Calculated properties

SrMgAg (Pnma) by HSEsol -> electronic density of states near the Fermi level (within about 0.4 eV) 0.444 states/eV per atom
rock-salt plutonium monoantimonide (1 1 0) surface, 10.9 Å film by PBEsol+SOC -> surface energy 1.20 J m-2
ordered SrAuP0.5As0.5 (11-20) surface (P-6m2), 8.8 Å film by r2SCAN+SOC -> E_vac − E_CBM 3.09 eV
MnBi2S4 (I41/amd), Cr_Mn, 1 in 4 by DFT-HSE06 -> calculated highest occupied to lowest unoccupied eigenvalue gap 1.071 eV, cell spin magnetic moment 1 μB, maximum local spin moment 4.371 μB